Simulation summary

According to r2SCAN shifted to the HSE06 gap, Pb2(CO3)Cl2 (P4/mbm) has an onset of direct absorption at 1 per μm of 4.70 eV, a calculated onset above band gap of 0.37 eV, an onset of direct absorption at 10 per μm of 4.98 eV, a direct absorption at 589 nm of 0.00 per μm and an efficiency of an ideal solar cell 0.5 μm thick by direct absorption of 0.0 %.
According to r2SCAN+rVV10 shifted to the HSE06 gap, Cs3HIF (P21/m, #11) has an onset of direct absorption at 1 per μm of 4.21 eV, a calculated onset above band gap of 0.10 eV, an onset of direct absorption at 10 per μm of 4.48 eV, a direct absorption at 589 nm of 0.00 per μm and an efficiency of an ideal solar cell 0.5 μm thick by direct absorption of 0.0 %.
At the r2SCAN+rVV10 shifted to the HSE06 gap level, BaAl2Se4 (I4/m) shows an onset of direct absorption at 1 per μm of 3.66 eV, a calculated onset above band gap of 0.11 eV, an onset of direct absorption at 10 per μm of 4.43 eV, a direct absorption at 589 nm of 0.00 per μm and an efficiency of an ideal solar cell 0.5 μm thick by direct absorption of 0.6 %.
According to r2SCAN shifted to the HSE06 gap, K3NaSe2O6 (P-3m1, #164) has an onset of direct absorption at 1 per μm of 5.76 eV, a calculated onset above band gap of 0.20 eV, an onset of direct absorption at 10 per μm of 5.85 eV, a direct absorption at 589 nm of 0.00 per μm and an efficiency of an ideal solar cell 0.5 μm thick by direct absorption of 0.0 %.